First-principles data

With r2SCAN+rVV10, we obtain for the Li2SrI4(021) surface [Cmmm] (remark: perhaps lowered by a distortion) a surface energy of 0.2 J/m².